First-principles data

SiO2 in No. 181, -1.2% biaxial strain in the (11-20) plane; GGA-PBE (remark: doubtful); hole eff. mass (directional harmonic avg.) 3.108 m0